First-principles data

tetragonal intermetallic PtNi2Ga3 (No. 123)
functional: HSE06
density of states within about 0.2 eV of the Fermi level: 0.307 states/eV per atom

MoSi2-type Au2Al, ε_biax = +0.5% in the (001) plane
functional: MACE-MPA-0 (machine-learned potential)
lowest optical phonon at the zone centre (negative if imaginary): 85.40 cm⁻¹

orthorhombic intermetallic MoPt2 (No. 71), ε_biax = +1.6% in the (100) plane
functional: HISS
remark: without LO-TO splitting
highest zone-center phonon frequency: 178 cm-1

tetragonal intermetallic MgLuY (No. 107)
functional: HSE06
formation energy: -0.06 eV/atom

monoclinic cesium gold copper arsenide (Cs4AuCuAs2) (No. 12), at 6 GPa
functional: r2SCAN
remark: without LO-TO splitting
highest zone-center phonon frequency: 296 cm-1

2H-SiC (P63mc), +4.5% shear strain between [1-100] and [11-20]
functional: DD-r²SCANH
calculated band gap: 3.32 eV
expt.: unstrained SiC (2H, P63mc): band gap = 3.2 eV

tetragonal Cs2SeCl4Br2 (No. 139), ε_biax = +1.5% in the (001) plane
functional: HSE06
calculated smallest direct gap: 3.203 eV

cubic strontium aluminum niobium oxide (Sr2AlNbO6) (No. 225)
functional: LDA
formation energy: -3.43 eV/atom